[DFT-LDA] In2Ga3AlN6 (Cm): hole mass (harmonic mean over directions) = 0.357 m_e
[DFT (PBE)] YSc2GaN4 (P4mm, #99): hole mass (harmonic mean over directions) = 0.362 m_e
[r2SCAN meta-GGA] beta-Zn2V2O7 (C2/m), -3.6% uniaxial strain along [100] (remark: doubtful): hole mass (harmonic mean over directions) = 2.982 m_e, energy relative to the unstrained cell = 3.786 meV/atom
[DFT (PBE)] 3C-SiC (F-43m), +1% biaxial strain in the (001) plane: hole mass (harmonic mean over directions) = 0.536 m_e [measured: unstrained SiC (3C, F-43m): hole mass 0.45 m_e]
[DFT (PBE)] cubic Cs3Sb, [110] axis strained uniaxially by +1.2% (remark: doubtful): hole mass (harmonic mean over directions) = 0.665 m_e
[DFT (PBE)] LiTaO3 (R-3c, #167), at 8 gigapascals: hole mass (harmonic mean over directions) = 0.733 m_e
[TASK] SnMgSSe (Pmm2, #25), cell parameters taken from PbMgSSe (remark: doubtful): hole mass (harmonic mean over directions) = 0.647 m_e
[DFT (PBE)] WO3 (Cmcm, #63) (remark: doubtful): hole mass (harmonic mean over directions) = 1.648 m_e
[SCAN] YbMg2SbBi (P3m1, #156), [0001] axis strained uniaxially by -2.25% (remark: 4f levels left out): hole mass (harmonic mean over directions) = 0.189 m_e, energy relative to the unstrained cell = 2.739 meV/atom, uniaxial stress, positive in tension = -1.435 GPa
[DFT (PBE)] BaPbHf2O6 (P4/mmm, #123), -2.4% biaxial strain in (001), no Poisson relaxation: hole mass (harmonic mean over directions) = 0.545 m_e, energy relative to the unstrained cell = 22.51 meV/atom, mean in-plane stress, positive in tension = -10.95 GPa
[DFT (PBEsol)] YInGa2O6 (P-3m1, #164), under biaxial strain of -1.5% in the (0001) plane: hole mass (harmonic mean over directions) = 1.937 m_e, energy relative to the unstrained cell = 4.469 meV/atom, mean in-plane stress, positive in tension = -3.916 GPa
[DFT (PBE)] ordered Hf0.5Zr0.5Si0.5Ge0.5O4 (I-4m2, #119), under biaxial strain of +1.2% in the (001) plane (remark: doubtful): hole mass (harmonic mean over directions) = 2.565 m_e
[mBJ] ordered Mg0.5Cd0.5PbO2 (Pm, #6), +1.8% shear, axes [001] and [010] (remark: doubtful): hole mass (harmonic mean over directions) = 3.040 m_e
[DFT (PBEsol)] BaSrSnTiO6 (Pmmm, #47), [001] axis strained uniaxially by +1%: hole mass (harmonic mean over directions) = 1.070 m_e, energy relative to the unstrained cell = 0.964 meV/atom, uniaxial stress, positive in tension = 2.570 GPa
[PBE+U] Ba2SrTi3O9 (Cmmm, #65), at 16 gigapascals (remark: doubtful): hole mass (harmonic mean over directions) = 1.056 m_e
[r2SCAN meta-GGA] GaVO4 (Cmmm, #65): hole mass (harmonic mean over directions) = 1.751 m_e